Simulation summary

compound & symmetry & case & theory & result \\
\hline
LiLaBr4 & R-3m & - & PBE+D3(BJ) & enthalpy of formation -1.74 eV per atom \\
MoSTe & - & sheet & AM05 & lowest ω_opt(Γ) (< 0 if imaginary) 156.8 cm⁻¹ \\